First-principles data

OH-terminated amorphous HfO2 (6.7 OH nm⁻²), C atom (in C9H21O3Ti; bonded to H, O and 2 C; one of 3 alike) of the adsorbed product of the step O-H* + Ti(OiPr)4 → O-Ti(OiPr)3* + iPrOH, adsorption density 0.84 nm⁻² | r2SCAN ΔSCF on r2SCAN+rVV10 geometries (remark: not checked against measurements; one small patch, and a learned potential made the glass; the product may have lower forms) | core-level C 1s binding-energy shift (relative to C bonded to H, O and 2 C in gaseous Ti(OiPr)4): -0.99 eV | initial-state part of the C 1s shift (relative to C bonded to H, O and 2 C in gaseous Ti(OiPr)4): -0.05 eV | final-state (screening) part of the C 1s shift (relative to C bonded to H, O and 2 C in gaseous Ti(OiPr)4): -0.94 eV
hydroxylated α-cristobalite SiO2(101) (single silanols, 4.9 OH/nm²), C atom (in C9H17N2O3Zr; bonded to H, 2 C and Zr; C-C 1.42 to 1.49 Å, C-Zr 2.43 Å; one of 2 alike) of the adsorbed product of the step O-Zr(C5H5)(NMe2)2* + O3 → O-Zr(NMe2)2(C5H5O3)* (earlier: ZrCp(NMe2)3 binds at O-H and loses NMe2 as HNMe2), adsorption density 0.61 nm⁻² | PBEsol ΔSCF on r2SCAN+rVV10 geometries (remark: not checked against measurements; the product may have lower forms) | ΔBE(C 1s) vs. gas-phase ZrCp(NMe2)3 C bonded to H, 2 C and Zr: 0.04 eV
surface-hydroxylated (0001) α-Al2O3 (areal density of bridging OH = 15.3 nm⁻²), C atom (in C4H10O2Sb; bonded to 2 H, O and C; one of 2 alike) of the adsorbed product of the step O-H* + Sb(OEt)3 → O-Sb(OEt)2* + EtOH, adsorption density 0.73 nm⁻² | HSE06 ΔSCF on r2SCAN+rVV10 geometries (remark: not checked against measurements; the product may have lower forms; less sure, as electrons probably drifted into a level that the hole pulls down) | core-level C 1s binding-energy shift (relative to C bonded to 2 H, O and C in gaseous Sb(OEt)3): -1.38 eV
nitrided SiO2 on the 4H-SiC{0001} faces, C atom (bonded to 2 H at 1.09 Å and 2 Si at 1.94 to 1.96 Å; bonded to the added H; 1.3 Å into the amorphous SiO2 from the interface at the Si face (0001) of 4H-SiC) at interstitial H (charge +1; 1.5 Å into the amorphous SiO2 from the interface at the Si face (0001) of 4H-SiC) in a stack | HSE06 ΔSCF (remark: atoms' shifts narrowly missed their lab check; one small model of the interface; includes a wider rearrangement of the stack; atoms move off their sites) | ΔEB(C 1s) relative to the same atom in the defect-free system: 0.50 eV
(001)-oriented anatase TiO2 after surface hydroxylation (4.7 × 10¹⁴ terminal OH groups/cm²), C atom (in C2H4O; bonded to H, O and C, and to O of the surface) of reacted MeCHO (turned into C2H5O2 (with OH from the slab, on Ti)), adsorption density 0.78 nm⁻² | HSE06 ΔSCF on r2SCAN+rVV10 geometries (remark: not checked against measurements; the real surface's full reconstruction is left out; other products may be lower) | core-level C 1s binding-energy shift (relative to C bonded to H, O and C in gaseous MeCHO): -0.92 eV
bare (0001) β-Si3N4, C atom (bonded to 3 H and C; 2.3 Å above the adsorbate-free surface's top heavy atom) of intact adsorbed SiH2(NHtBu)2, adsorption density 0.67 nm⁻² | HSE06 ΔSCF on r2SCAN+rVV10 geometries (remark: not checked against measurements; the surface is metastable, as it has a lower form; partly dissociated, with a bond stretched by over 18%; at best metastable, as a reacted form is lower) | core-level C 1s binding-energy shift (relative to C bonded to 3 H and C in gaseous SiH2(NHtBu)2): -0.52 eV
clean (-111)-oriented monoclinic ZrO2 surface, C atom (in C4H9S; bonded to 3 H and C) of reacted BuSH (split into C4H9S (on Zr) and H (on O)), adsorption density 0.75 nm⁻² | r2SCAN ΔSCF on r2SCAN+rVV10 geometries (remark: not checked against measurements; other products may be lower) | core-level C 1s binding-energy shift (relative to C bonded to 3 H and C in gaseous BuSH): -0.76 eV | initial-state part of the C 1s shift (relative to C bonded to 3 H and C in gaseous BuSH): 0.32 eV | final-state (screening) part of the C 1s shift (relative to C bonded to 3 H and C in gaseous BuSH): -1.08 eV
silicon (100) surface in the 2×1 reconstruction with one chlorine atom bonded to each dimer atom, C atom (in C13H17HfO; bonded to 3 C and Hf; one of 2 alike) of reacted Hf(MeCp)2Me(OMe) (split into C13H17ClHfO (with Cl from the slab, with no bond to the surface) and CH3 (on Si)), adsorption density 0.42 nm⁻² | PBEsol ΔSCF on r2SCAN+rVV10 geometries (remark: not checked against measurements; other products may be lower) | core-level C 1s binding-energy shift (relative to C bonded to 3 C and Hf in gaseous Hf(MeCp)2Me(OMe)): -0.52 eV